Computed values

Crystal	Space group	Case	Functional	Result
Heusler ScNi2Sn	-	neutral V_{Sc} center, Sc-rich	DFT (r2SCAN)	defect formation energy (no ionic relaxation) 3.22 eV; change in total magnetization 0.0 Bohr magnetons
Mg2RhPd	Fm-3m, No. 225	neutral V_{Mg} center, Mg-rich	DFT (r2SCAN)	defect formation energy (no ionic relaxation) 3.42 eV; change in total magnetization 0.0 Bohr magnetons
α-Ta2C	P-3m1, No. 164	neutral V_{C} center, C-rich	DFT (r2SCAN)	defect formation energy (no ionic relaxation) 3.60 eV; change in total magnetization 0.0 Bohr magnetons
Mn2CoAl	F-43m, No. 216	neutral V_{Co} center, Co-rich	DFT (r2SCAN)	defect formation energy (no ionic relaxation) 1.60 eV; change in total magnetization -2.8 Bohr magnetons
BaAgP3O9	P212121, No. 19	neutral V_{Ag} center, Ag-rich	DFT (r2SCAN)	defect formation energy (no ionic relaxation) 1.42 eV
BeSiAsP	Cc, No. 9	neutral V_{Be} center, Be-rich	DFT (r2SCAN)	defect formation energy (no ionic relaxation) 3.39 eV
Lu6Ge4O17	P2/c, No. 13	neutral V_{O} center, Wyckoff 2e, x = 0, y = 0.53, z = 0.25, oxygen-rich growth conditions	DFT (r2SCAN)	defect formation energy (no ionic relaxation) 4.60 eV; change in total magnetization 0.0 Bohr magnetons
cristobalite-like BPO4	-	neutral V_{P} center, P-rich	DFT (r2SCAN)	defect formation energy (no ionic relaxation) 16.24 eV; change in total magnetization 1 Bohr magnetons
IrAl3	P63/mmc, No. 194	neutral V_{Ir} center, Ir-rich	DFT (r2SCAN)	defect formation energy (no ionic relaxation) 5.15 eV; change in total magnetization 0.0 Bohr magnetons
La4NS3Cl3	P63mc, No. 186	neutral V_{La} center, 6c site (0.2, 0.8, 0.46), under La-rich conditions	DFT (r2SCAN)	defect formation energy (no ionic relaxation) 10.86 eV; change in total magnetization 1 Bohr magnetons
Fe7Ir	P4/mmm	neutral Ir vacancy, Ir-rich	DFT (r2SCAN)	defect formation energy (no ionic relaxation) 3.52 eV; change in total magnetization -0.5 Bohr magnetons
BaFe2As2	I4/mmm	neutral As vacancy, As-rich	DFT (r2SCAN)	defect formation energy (no ionic relaxation) 3.73 eV; change in total magnetization 0.0 Bohr magnetons